DFT results

## hexagonal Ca₃Ni₁₃B₂ (P6/mmm)
DFT (PBE) results
net spin moment: 0.17 μB per atom

## cubic Li₃Pd (Pm3̄n)
DFT (r2SCAN) results
net spin moment: 0.00 μB per atom

## Cs3As (Fm-3m)
DFT (r2SCAN) results
net spin moment: 0.00 μB per atom

## cubic molybdenum tribromide (Pm3̄m)
r2SCAN+U results
net spin moment: 0.00 μB per atom

## monoclinic Cu₂SiS₃
HSEsol results
net spin moment: 0.00 μB per atom

## orthorhombic MnCrTe₂Br (Pnma)
r2SCAN+rVV10 results
net spin moment: 1.60 μB per atom

## triclinic La₅S₈I₁₅ (P1)
DFT (r2SCAN) results
net spin moment: 0.00 μB per atom

## Na3CuSeCl2 (P63/mmc)
r2SCAN+rVV10 results
net spin moment: 0.00 μB per atom

## trigonal La₃Zn₃SbSi₂O₁₄ (P321)
hybrid DFT (HSE06) results
net spin moment: 0.00 μB per atom

## orthorhombic CsTl₄Cl₅ (Cmmm)
DFT (PBE) results
net spin moment: 0.00 μB per atom

## orthorhombic thallium indium diselenide (Cmc2₁)
optB86b-vdW results
net spin moment: 0.00 μB per atom

## orthorhombic RbEuCl₃ (Pnma)
DFT (r2SCAN) results
net spin moment: 1.40 μB per atom